First-principles data

crystal  space group  case  functional  remark  formation enthalpy [eV]
Hg3Zn2Se2Te3  Cm  neutral Zn vacancy (next to 2 Se and 2 Te), 30-atom cell, from the pure elements  DFT-HSE06  doubtful: it includes the strain energy of another functional's geometry  2.77
La3InO3  C2/m  neutral C interstitial, 28-atom cell, from the pure elements  DFT-HSE06  doubtful: it includes the strain energy of another functional's geometry  1.89
Mg3Y2  P4/mmm, tetragonal  neutral Y monovacancy (8-fold site), 40-atom cell, Y-rich  r²SCAN+SOC  doubtful: it includes the strain energy of another functional's geometry  1.89
ordered Ga0.75Al0.25P0.75As0.25  Pm, monoclinic  neutral P monovacancy (next to 4 Ga), 32-atom cell, from the pure elements  DFT-r2SCAN  -  3.71